formula, space group, case, method, remark, surface energy [J m⁻²], expt.
tetragonal Ni2 Ru1 Si6, #139, "(100) surface plane, 3.9-Å-thick slab", PBEsol, doubtful: it includes the strain energy of another functional's geometry, 1.6, -
trigonal Mo1 N2 Ti1, #164, "(10-10) surface plane, 4.9-Å-thick slab", LDA, doubtful: it includes the strain energy of another functional's geometry, 2.5, -
monoclinic B1 Rb1 Se3, #14, "(001) surface plane, 8.9-Å-thick slab", r2SCAN, -, 0.3, -
corundum-type In2O3, R-3c, "(0001) surface, 7.3 Å film", PBEsol, -, 1.1, -
CuIn2, C2/m, "(010) surface, 8.6 Å film", PET-OMAD-S (machine-learned potential), -, 0.6, -
tetragonal Al1 In1 Sb2, #122, "(110) surface plane, 9.0-Å-thick slab", revPBE+D3(BJ), doubtful: it includes the strain energy of another functional's geometry, 0.7, -
tetragonal dinickel boride, #140, "(101) surface plane, 4.9-Å-thick slab", PBE, -, 2.2, -
rhombohedral Al1 As1 In1 Sb1, #160, "(11-20) surface plane, 7.9-Å-thick slab", LDA, -, 0.5, -
orthorhombic tantalum pentoxide, #65, "(110) surface plane, 3.7-Å-thick slab", MACE-MPA-0 (machine-learned potential), -, 0.6, -
Mn3Sn, P63/mmc, "(0001) surface, 8.6 Å film", SevenNet-l3i5 (machine-learned potential), -, 1.3, -
hexagonal Co1 Cu1, #194, "(10-10) surface plane, 8.5-Å-thick slab", PBEsol, -, 2.1, -
face-centered cubic silver, -, "(001) surface plane, 8.1-Å-thick slab", vdW-DF, -, 0.8, Ag (Fm-3m): mean surface energy 1.14 J/m² (crystal-vapor)
chalcopyrite silver aluminum telluride, -, "(110) surface plane, 11.0-Å-thick slab", PET-MAD-S 1.6+D3(BJ) (machine-learned potential), -, 0.5, -
orthorhombic Ni3 Sn1, #59, "(100) surface plane, 10.5-Å-thick slab", r2SCAN, -, 1.6, -
Li, Im-3m, "(110) surface, 7.3 Å film", PBE, -, 0.5, -
β-Si3N4, P63/m, "(0001) surface, 4.4 Å film", LDA, doubtful: it includes the strain energy of another functional's geometry, 3.2, "Si3N4 (phase not stated): mean surface energy 1.8 J/m² (powder, clean, not oxidised)"
chalcopyrite copper indium sulfide, -, "(110) surface plane, 7.8-Å-thick slab", PBEsol, -, 0.5, -
tetragonal C2 Nb1 V1, #123, "(110) surface plane, 6.5-Å-thick slab", SevenNet-0 (machine-learned potential), -, 1.5, -
rhombohedral Cd2 F1 N1, #166, "(11-20) surface plane, 6.9-Å-thick slab", PET-MAD-S 1.6 (machine-learned potential), -, 1.1, -
orthorhombic O5 Ti1 W1, #31, "(100) surface plane, 9.5-Å-thick slab", revPBE, doubtful: it includes the strain energy of another functional's geometry, 0.6, -
orthorhombic As1 Ga5 N1 P3, #44, "(100) surface plane, 5.6-Å-thick slab", r2SCAN, -, 0.9, -
hexagonal Co3 Ge2, #187, "(11-20) surface plane, 5.9-Å-thick slab", SevenNet-0 (machine-learned potential), -, 1.2, -
rhombohedral zinc zirconate, #161, "(11-20) surface plane, 10.6-Å-thick slab", PBEsol, -, 1.3, -
trigonal Ni1 Pd1 Si1, #156, "(11-20) surface plane, 7.9-Å-thick slab", r2SCAN, doubtful: it includes the strain energy of another functional's geometry, 1.4, -